DFT results

Mg5Zn4Al4 (space group I4/m) | PET-OMAD-S (machine-learned potential) | Voigt–Reuss–Hill shear modulus 23.74 GPa | VRH Young's modulus 62.27 GPa | elastic modulus C11 85.61 GPa | elastic modulus C12 30.75 GPa | elastic modulus C13 45.42 GPa | elastic modulus C33 83.15 GPa
ZrTeHI, Se substituting for Te in a sheet, 1 in 9 | DFT (PBEsol) (remark: doubtful) | electron affinity χ 2.7 eV
ordered In0.375Ga0.625As (space group Fmm2, #42), neutral V_{In} (site 1 of 2), 32-atom host supercell, chemical potentials taken from the elemental phases | DFT (PBEsol) | ΔEf 2.8 eV
ordered In0.25Ga0.25Al0.5N (space group I-42m, #121) | HISS | calculated largest energy gap near the Fermi level 4.005 eV | calculated energy gap between occupied and unoccupied states 4.005 eV
MgRbSbBr6(11-20) surface (space group P312, #149), film thickness 7.1 Å | r2SCAN meta-GGA | surface energy γ 0.1 J/m^2
Ba2Ca2PBiO (space group I4mm, #107), neutral V_{P}, 35-atom supercell | HSE06 hybrid DFT | calculated largest energy gap near the Fermi level 0.294 eV | calculated energy gap between occupied and unoccupied states 0.000 eV
zinc-blende beryllium polonide | HSE06 hybrid DFT | V/N 25 Å³/atom
BaRhIn2, (001) film, about 8 Å thick, with Al for the outermost In | DFT-LDA | calculated VBM–CBM gap 0.0 eV
Pt9Pd3La2Sb2 (space group I4/mmm, #139) | PET-MAD-S 1.6 (machine-learned potential) | isotropic aggregate VS 1.828 km/s | elastic-constant Debye temperature TD 235.1 K
chalcopyrite ZnSiAs2 (space group I-42d), Pt substituting for Zn, 1 in 10 | PET-MAD-S 1.6 (machine-learned potential) | energy of substitution 1.1 eV
Co2N (space group Pnnm), (100) surface, 10.6 Å film | HSE06 hybrid DFT | WF 4.6 eV
GaNi2GeO6 (space group R3, #146), neutral V_{Ni} (site 1 of 2), 40-atom host supercell, chemical potentials taken from the elemental phases | OFR2 (remark: doubtful: it includes the strain energy of another functional's geometry) | ΔEf 2.2 eV